reaction Sc(Me-amd)3* + H* → Sc(Me-amd)2* + HMe-amd* on Sc/Si-terminated ScSi(010) (axes c < a < b), HMe-amd: N,N'-dimethylacetamidine, Me-amd: N,N'-dimethylacetamidinate; optB88-vdW//rev-vdW-DF2 (remark: this method puts whole depositions too far uphill); reaction energy (each species adsorbed separately): 0.56 eV
loss of one N atom from adsorbed CH₂N to the Al/Ru-terminated RuAl(110) surface, leaving CH₂* and N*; optB88-vdW//rev-vdW-DF2 (remark: not checked against measurements); reaction energy (each species adsorbed separately): 0.08 eV
the reaction SiH2I2* → SiHI2* + H* on Ni/Si-terminated NiSi(111) precovered with 6.9 Cl per nm², 1.16 nm² cell; rev-vdW-DF2 (remark: not checked against measurements; it may split as it lands; the layer rearranges into a higher form than its reference, and a lower one may exist); reaction energy (each species adsorbed separately): 0.27 eV
α-cristobalite SiO2(101) with 4.9 single silanols per nm², reaction O-ZnMe* + O3 → O-Zn(OOOMe)* (oxidant's insertion; following O-H* + ZnMe2 → O-ZnMe* + CH4; the grafted Zn is bonded to one O of the surface), 1.63 nm² cell; rev-vdW-DF2//r2SCAN+rVV10 (remark: not checked against measurements); reaction energy (from the separated reactants to the product): -2.34 eV